Computed values

When a surface Mo atom (bonded to H and 10 Mo, and to C and In of the adsorbate; 0.3 Å above the adsorbate-free surface's top heavy atom) beside the adsorbed product of the step InMe3 → InMe2* + Me* on clean Mo(110) (coverage = 0.89/nm2) is calculated with r2SCAN ΔSCF on r2SCAN+rVV10 geometries (remark: its lab check passed, but had no case like this; the product may have lower forms), the molybdenum 3d5/2 electron binding energy below the Fermi level after calibration against a single experimental peak is 228.02 eV, the XPS chemical shift of Mo 3d5/2 from the substrate component is 0.12 eV, the Mo 3d5/2 BE shift from the substrate line (initial-state part only) is 0.24 eV and the final-state (screening) contribution to the Mo 3d5/2 binding energy shift from the substrate line is -0.12 eV.